Calculated properties

Formula & Symmetry & Case & Method & Remark & Electron affinity [eV] \\
\hline
AgGa2AsSe2 & I-4m2 & (100) surface, 4.0 Å film & HSE12 & - & 3.82 \\
CsLiSeO4(110) surface & F-43m & 8.6 Å thin film & DFT-HSE06 & - & 2.15 \\
Ag3AuS2(010) surface & Ibam & 6.3 Å thin film & r2SCAN+D3(BJ)-ATM & - & 3.14 \\
TiGeO4 & C2/m & (100) surface, 9.3 Å film & DFT-HSE06 & - & 3.57 \\
Ca2PbBr6 & - & neutral Pb-on-Ca antisite in a sheet, 27-atom cell & HSEsol & - & 3.45 \\
Ba2HgAsSb(010) surface & P21/m & 9.4 Å thin film & HLE16 & - & 3.06 \\
Rb2NaZrOF5(100) surface & I4mm & 9.2 Å thin film & DFT-HSE06 & - & 1.61 \\
WMoS4 & Pc & sheet, 1 layer & rev-vdW-DF2 & - & 4.22 \\
Sr6SeTe5 & C2/m & (010) surface, 6.9 Å film & HSE12s & - & 2.64 \\
CdAlSbS & R3m & (11-20) surface, 4.3 Å film & DFT-r2SCAN & - & 3.19 \\
KBH4(001) surface & P42/nmc & 16.3 Å thin film & DFT-HSE06 & - & 0.63 \\
GaBr2 & - & (001)-oriented film, around 10 angstroms thick, outermost bromine swapped out for iodine & DFT (LDA) & - & 4.04 \\
CsIF6 & R-3 & (11-20) surface, 12.2 Å film & AM05 & - & 3.59 \\
Na3CrO4 & - & (100)-oriented film, ~10 Å thick, indexed on the ordered crystal's axes, outermost O replaced by S & DFT-HSE06 & doubtful & 4.16 \\
Ba2Cu2O3(100) surface & C2/m & 19.4 Å thin film & rVV10 & - & 1.98 \\
ScIn4N5 & Cm & (010) surface, 7.0 Å film & HISS & - & 3.54 \\
SbGaS2Te & Cc & (010) surface, 9.3 Å film & HISS & - & 4.60 \\
RbTlI2 & R3m & (11-20) surface, 7.4 Å film & DFT-r2SCAN & - & 2.08 \\
Pb4CdTe5 & C2/m & (100) surface, 15.4 Å film & DFT-r2SCAN & - & 3.84 \\
Ga4NP2Sb & P3m1 & (11-20) surface, 3.8 Å film & r2SCAN+D3(BJ)-ATM & - & 3.54 \\
Mg3BN3 & P4/mmm & (110) surface, 10.9 Å film & DFT-HSE06 & - & 2.74 \\
CdSnSb2 & I-42d & (110) surface, 9.2 Å film & DFT-PBEsol & - & 4.39 \\
Al2NP(010) surface & Cm & 5.2 Å thin film & r2SCAN+D4 & - & 4.14 \\
Ca2MgS3(010) surface & Immm & 13.8 Å thin film & WC & - & 2.13 \\